Computed values

C8H9NSe in No. 2 by HSE06+D3(BJ) (remark: doubtful: the cell isn't fully relaxed) → calculated energy band gap 3.01 eV
Cr2TaMoC4 in No. 10 by DFT-PBEsol → lowest optical phonon frequency at Γ (imaginary shown as negative) -50.80 cm^-1
HfMo2Se2Te4 in No. 156 by DFT (LDA) (remark: doubtful: it includes the strain energy of another functional's geometry) → formation energy -0.52 eV per atom
Zn6SSe4Te in No. 156 by MACE-MPA-0 (machine-learned potential) → modulus of rigidity (Hill average) 24.02 GPa, Hill-averaged Young's modulus 62.96 GPa, elastic stiffness coefficient c11 88.07 GPa, elastic stiffness coefficient c12 42.29 GPa, elastic stiffness coefficient c13 32.37 GPa, elastic stiffness coefficient c33 108.9 GPa